compound  symmetry  system  theory  volume per atom [Å³/atom]
Li2BaCaBi2  P-3m1  -  AM05  28.8
InGaO2  R-3m, #166  -  MACE-MPA-0 (machine-learned potential)  13.4
Mg2Hg2ZnS5  Cm  -  PBEsol  22.8
Co2Pt3Cu  P4/mmm, #123  -  r²SCAN+rVV10  13.2
Se5S3  P1, #1  -  HSE06+D3  30.3
WSe3  Pm-3m, #221  under biaxial strain of +2.4% in the (001) plane  PET-OMAD-S (machine-learned potential)  30.3
In3Al2P2As3  R3m  -  MACE-MPA-0 (machine-learned potential)  25.7
cubic perovskite CsMgCl3  Pm-3m, #221  at p = 4 GPa  BLYP  25.4